Calculated properties

We ran binary-encounter-Bethe (BEB) theory on G0W0 levels//ωB97X-D3(BJ) on gaseous nacnac (name: the neutral radical of the N,N'-dimethyl-2,4-pentanediiminato ligand) (remark: not checked against measurements) and found that its electron-impact ionization rate coefficient (Maxwellian electrons, kT = 2 eV) is 6.8e-16 m³/s, its electron-impact ionization rate coefficient (Maxwellian electrons, kT = 3 eV) is 5e-15 m³/s, its electron-impact ionization rate coefficient (Maxwellian electrons, kT = 5 eV) is 3.1e-14 m³/s and its electron-impact ionization rate coefficient (Maxwellian electrons, kT = 10 eV) is 1.6e-13 m³/s.
When gaseous AlH2(NEtMe) (name: (ethylmethylamido)dihydridoaluminium) is calculated with binary-encounter-Bethe (BEB) theory on G0W0 levels//ωB97X-D3(BJ) (remark: not checked against measurements), the electron-impact ionization rate coefficient (Maxwellian electrons, kT = 2 eV) is 4.3e-16 m³/s, the electron-impact ionization rate coefficient (Maxwellian electrons, kT = 3 eV) is 3.4e-15 m³/s, the electron-impact ionization rate coefficient (Maxwellian electrons, kT = 5 eV) is 2.2e-14 m³/s and the electron-impact ionization rate coefficient (Maxwellian electrons, kT = 10 eV) is 1.1e-13 m³/s.
We ran binary-encounter-Bethe (BEB) theory on Hartree-Fock orbitals with an ωB97M-V threshold on gaseous Fe(CO)3(py) (name: tricarbonyl(pyridine)iron) (remark: not checked against measurements) and found that its electron-impact ionization rate coefficient (Maxwellian electrons, kT = 2 eV) is 1.1e-15 m³/s, its electron-impact ionization rate coefficient (Maxwellian electrons, kT = 3 eV) is 5.5e-15 m³/s, its electron-impact ionization rate coefficient (Maxwellian electrons, kT = 5 eV) is 2.7e-14 m³/s and its electron-impact ionization rate coefficient (Maxwellian electrons, kT = 10 eV) is 1.3e-13 m³/s.
We ran binary-encounter-Bethe (BEB) theory on G0W0 levels//ωB97X-D3(BJ) on gaseous TaO (name: tantalum monoxide) (remark: not checked against measurements) and found that its electron-impact ionization rate coefficient (Maxwellian electrons, kT = 2 eV) is 8.6e-16 m³/s, its electron-impact ionization rate coefficient (Maxwellian electrons, kT = 3 eV) is 4.5e-15 m³/s, its electron-impact ionization rate coefficient (Maxwellian electrons, kT = 5 eV) is 2e-14 m³/s and its electron-impact ionization rate coefficient (Maxwellian electrons, kT = 10 eV) is 7.4e-14 m³/s.
We ran binary-encounter-Bethe (BEB) theory on Hartree-Fock orbitals with an ωB97M-V threshold on gaseous FeBr2 (name: iron dibromide) (remark: not checked against measurements) and found that its electron-impact ionization rate coefficient (Maxwellian electrons, kT = 2 eV) is 2.9e-16 m³/s and its electron-impact ionization rate coefficient (Maxwellian electrons, kT = 3 eV) is 2.6e-15 m³/s.
We ran binary-encounter-Bethe (BEB) theory on G0W0 levels//ωB97X-D3(BJ) on gaseous disilazane (remark: not checked against measurements) and found that its electron-impact ionization rate coefficient (Maxwellian electrons, kT = 2 eV) is 2.2e-16 m³/s, its electron-impact ionization rate coefficient (Maxwellian electrons, kT = 3 eV) is 2.1e-15 m³/s, its electron-impact ionization rate coefficient (Maxwellian electrons, kT = 5 eV) is 1.5e-14 m³/s and its electron-impact ionization rate coefficient (Maxwellian electrons, kT = 10 eV) is 8.1e-14 m³/s.
When gaseous GeCl3(OEt) (name: trichloro(ethoxy)germane) is calculated with binary-encounter-Bethe (BEB) theory on G0W0 levels//ωB97X-D3(BJ) (remark: not checked against measurements), the electron-impact ionization rate coefficient (Maxwellian electrons, kT = 2 eV) is 2.6e-16 m³/s, the electron-impact ionization rate coefficient (Maxwellian electrons, kT = 3 eV) is 2.8e-15 m³/s, the electron-impact ionization rate coefficient (Maxwellian electrons, kT = 5 eV) is 2.2e-14 m³/s and the electron-impact ionization rate coefficient (Maxwellian electrons, kT = 10 eV) is 1.3e-13 m³/s.
When gaseous TaCl4(dmae) (name: tetrachloro(2-dimethylaminoethoxo)tantalum) is calculated with binary-encounter-Bethe (BEB) theory on G0W0 levels//ωB97X-D3(BJ) (remark: not checked against measurements), the electron-impact ionization rate coefficient (Maxwellian electrons, kT = 2 eV) is 6.7e-16 m³/s, the electron-impact ionization rate coefficient (Maxwellian electrons, kT = 3 eV) is 6.2e-15 m³/s, the electron-impact ionization rate coefficient (Maxwellian electrons, kT = 5 eV) is 4.3e-14 m³/s and the electron-impact ionization rate coefficient (Maxwellian electrons, kT = 10 eV) is 2.3e-13 m³/s.
When gaseous TaOF (name: fluorooxotantalum) is calculated with binary-encounter-Bethe (BEB) theory on G0W0 levels//ωB97X-D3(BJ) (remark: not checked against measurements; spin-contaminated), the electron-impact ionization rate coefficient (Maxwellian electrons, kT = 2 eV) is 4.7e-16 m³/s, the electron-impact ionization rate coefficient (Maxwellian electrons, kT = 3 eV) is 2.7e-15 m³/s, the electron-impact ionization rate coefficient (Maxwellian electrons, kT = 5 eV) is 1.4e-14 m³/s and the electron-impact ionization rate coefficient (Maxwellian electrons, kT = 10 eV) is 6e-14 m³/s.
We ran binary-encounter-Bethe (BEB) theory on G0W0 levels//ωB97X-D3(BJ) on gaseous HfF4(thf) (name: tetrafluoro(tetrahydrofuran)hafnium) (remark: not checked against measurements) and found that its electron-impact ionization rate coefficient (Maxwellian electrons, kT = 2 eV) is 1.2e-16 m³/s, its electron-impact ionization rate coefficient (Maxwellian electrons, kT = 3 eV) is 1.6e-15 m³/s, its electron-impact ionization rate coefficient (Maxwellian electrons, kT = 5 eV) is 1.5e-14 m³/s and its electron-impact ionization rate coefficient (Maxwellian electrons, kT = 10 eV) is 1e-13 m³/s.
We ran binary-encounter-Bethe (BEB) theory on G0W0 levels//ωB97X-D3(BJ) on gaseous CuCp(PF3) (name: (cyclopentadienyl)(trifluorophosphine)copper) (remark: not checked against measurements) and found that its electron-impact ionization rate coefficient (Maxwellian electrons, kT = 2 eV) is 7.4e-16 m³/s, its electron-impact ionization rate coefficient (Maxwellian electrons, kT = 3 eV) is 4.6e-15 m³/s, its electron-impact ionization rate coefficient (Maxwellian electrons, kT = 5 eV) is 2.6e-14 m³/s and its electron-impact ionization rate coefficient (Maxwellian electrons, kT = 10 eV) is 1.3e-13 m³/s.
When gaseous ZrCl2(OtBu) (name: (tert-butoxo)dichlorozirconium) is calculated with binary-encounter-Bethe (BEB) theory on G0W0 levels//ωB97X-D3(BJ) (remark: not checked against measurements), the electron-impact ionization rate coefficient (Maxwellian electrons, kT = 2 eV) is 7.6e-16 m³/s, the electron-impact ionization rate coefficient (Maxwellian electrons, kT = 3 eV) is 5.4e-15 m³/s, the electron-impact ionization rate coefficient (Maxwellian electrons, kT = 5 eV) is 3.4e-14 m³/s and the electron-impact ionization rate coefficient (Maxwellian electrons, kT = 10 eV) is 1.7e-13 m³/s.